DFT results

1. AlNbTiC (P6̄m2): DFT (r2SCAN) calculated band gap 0.00 eV
2. TiO₂ (P3₁21): DFT (PBEsol) lowest q = 0 optical phonon frequency ν_opt (minus sign if imaginary) 17.45 1/cm, ε∞ (isotropic average) 3.664, directionally averaged long-wavelength refractive index 1.914, birefringence (ne − no) 0.036; vs experimental value: TiO2 (phase not stated): refractive index 2.7 (in the visible); TiO2 (rutile, P42/mnm): electronic permittivity 7.33 (low temperature), size of the birefringence 0.287 (at 589 nm)
3. KBrF₆ (R3̄): DFT (PBEsol) calculated band gap 3.89 eV
4. Ti4AlSi3 (I4/mmm): DFT (PBE) (remark: doubtful: it includes the strain energy of another functional's geometry) ΔHf -0.50 eV atom⁻¹
5. SnKCsCl₆ (P4/nmm): DFT (PBE) (remark: doubtful: it includes the strain energy of another functional's geometry) relative energy vs. F4̄3m ordering -3.419 meV/atom
6. GaInS₂ (P4/mmm): DFT (PBEsol) electronic density of states near the Fermi level (within about 0.2 eV) 0.362 states/eV per atom
7. La5Bi3 (P63/mcm): DFT (PBE) electronic density of states near the Fermi level (within about 0.4 eV) 1.050 states/eV per atom
8. GaSc₂Y₃N₆ (Cm): SevenNet-0 (machine-learned potential) compression modulus 164 GPa